1. a-InZnO (In:Zn = 1:3), Zn atom (bonded to 4 O at 1.96 to 2.08 Å) (the lower in coupling of 2 such), undefected host, quenched structure no. 5: DFT (r2SCAN) (remark: such values missed their lab check; a learned potential made the glass) ⁶⁷Zn quadrupole coupling C_Q (eQV_zz/h) 17.9 MHz, EFG asymmetry parameter η 0.58
2. amorphous 10:1:1 indium-gallium-zinc oxide, Zn atom (bonded to 4 O; 3.82 Å from the defect) at an O vacancy (charge 0; the missing O was bonded to 3 In and 1 Ga; nearest metals Ga at 1.5 Å, In at 2.2 Å, In at 2.2 Å, In at 2.8 Å and In at 3.6 Å): DFT (r2SCAN) (remark: such values missed their lab check; a learned potential made the glass; the structure isn't a minimum in HSE06; includes a lasting rearrangement of the glass) ⁶⁷Zn quadrupole coupling C_Q (eQV_zz/h) 25.8 MHz, EFG asymmetry parameter η 0.79
3. a-InZnO (In:Zn = 1:2), Zn atom (bonded to 4 O; 2.63 Å from the defect) at an O vacancy holding two H (charge +2; as one H on metal and a hydroxyl; the missing O was bonded to 1 In and 3 Zn; nearest metals Zn at 1.9 Å, Zn at 2.0 Å, In at 2.2 Å, Zn at 2.2 Å and Zn at 2.8 Å): LAK on r2SCAN geometries (remark: such values missed their lab check; a learned potential made the glass; the sign means little, as η is near 1) ⁶⁷Zn quadrupole coupling C_Q (eQV_zz/h) -15.9 MHz
4. a-InZnO (In:Zn = 2:1), Zn atom (bonded to 4 O; 2.49 Å from the defect) at interstitial H (charge -1; as a hydroxyl; nearest metals In at 2.5 Å, Zn at 2.5 Å, In at 2.6 Å, In at 2.7 Å and In at 3.0 Å): DFT (r2SCAN) (remark: such values missed their lab check; a learned potential made the glass; it may ionize in a larger cell; metals trap two of the electrons, and in HSE06 such forms are almost never as stable as charge +1) ⁶⁷Zn quadrupole coupling C_Q (eQV_zz/h) 14.4 MHz, EFG asymmetry parameter η 0.66
5. amorphous In-Ga-Zn oxide (In:Ga:Zn = 3:1:1), Zn atom (bonded to 4 O; 2.77 Å from the defect) at an O vacancy with one H 4.0 Å away (charge -1; as H on metal; the missing O was bonded to 2 In and 2 Zn; the metals nearest to the vacant site are Ga at 1.6 Å, In at 1.6 Å, Zn at 2.1 Å, Ga at 3.2 Å and Zn at 3.4 Å): DFT (r2SCAN) (remark: such values missed their lab check; a learned potential made the glass; it may ionize in a larger cell; metals trap two of the electrons, and in HSE06 such forms are almost never as stable as charge +1) ⁶⁷Zn quadrupole coupling C_Q (eQV_zz/h) 31.0 MHz, EFG asymmetry parameter η 0.87
6. a-InZnO (In:Zn = 1:1), Zn atom (bonded to 4 O at 2.00 to 2.08 Å), undefected host, quenched structure no. 6: DFT (r2SCAN) (remark: such values missed their lab check; a learned potential made the glass) ⁶⁷Zn quadrupole coupling C_Q (eQV_zz/h) 24.9 MHz, EFG asymmetry parameter η 0.35
7. amorphous 2:1:2 indium-gallium-zinc oxide, Zn atom (bonded to 5 O at 1.90 to 2.23 Å), undefected host, quenched structure no. 6: HSE06 on r2SCAN geometries (remark: such values missed their lab check; a learned potential made the glass) ⁶⁷Zn quadrupole coupling C_Q (eQV_zz/h) 26.2 MHz
8. amorphous 1:1:2 indium-gallium-zinc oxide, Zn atom (bonded to 4 O at 1.91 to 2.05 Å), undefected host, quenched structure no. 8: HSE06 on r2SCAN geometries (remark: such values missed their lab check; a learned potential made the glass) ⁶⁷Zn quadrupole coupling C_Q (eQV_zz/h) -22.8 MHz
9. a-InZnO (In:Zn = 1:5), Zn atom (bonded to 4 O; 3.51 Å from the defect) at interstitial H (charge +1; as a hydroxyl; nearest metals Zn at 2.3 Å, Zn at 2.4 Å, Zn at 2.5 Å, Zn at 2.5 Å and Zn at 2.8 Å): DFT (r2SCAN) (remark: such values missed their lab check; a learned potential made the glass) ⁶⁷Zn quadrupole coupling C_Q (eQV_zz/h) 37.9 MHz, EFG asymmetry parameter η 0.51
10. amorphous Ga-Zn oxide (Ga:Zn = 1:1), Zn atom (neighbours O at 1.87, 1.92, 2.02 and 2.08 Å; nearest metal Zn at 2.69 Å; 2.59 Å from the defect) at interstitial H (charge +1; as a hydroxyl; nearest metals Zn at 2.3 Å, Zn at 2.4 Å, Zn at 2.4 Å, Zn at 2.6 Å and Ga at 3.6 Å): HSE06 on r2SCAN geometries (remark: such values missed their lab check; a learned potential made the glass) ⁶⁷Zn quadrupole coupling C_Q (eQV_zz/h) 20.7 MHz, EFG asymmetry parameter η 0.80
11. amorphous 2:1:3 indium-gallium-zinc oxide, Zn atom (bonded to 4 O; 3.91 Å from the defect) at interstitial H (charge -1; as H on metal; nearest metals Zn at 1.7 Å, Zn at 1.9 Å, Zn at 2.5 Å, Zn at 2.8 Å and Zn at 3.1 Å): HSE06 on r2SCAN geometries (remark: such values missed their lab check; a learned potential made the glass; usually not the lowest form at this charge; includes a lasting rearrangement of the glass) ⁶⁷Zn quadrupole coupling C_Q (eQV_zz/h) 20.2 MHz
12. amorphous phase of InGaZnO4 (270 K/ps quench), Zn atom (bonded to 5 O; to 4 O without the defect; 3.53 Å from the defect) at an O vacancy (charge +2; the missing O was bonded to 1 In, 1 Ga and 1 Zn; nearest metals Zn at 1.9 Å, In at 2.2 Å, Zn at 2.5 Å, Ga at 3.1 Å and Zn at 3.4 Å): HSE06 on r2SCAN geometries (remark: such values missed their lab check; a learned potential made the glass; includes a lasting rearrangement of the glass) ⁶⁷Zn quadrupole coupling C_Q (eQV_zz/h) -23.8 MHz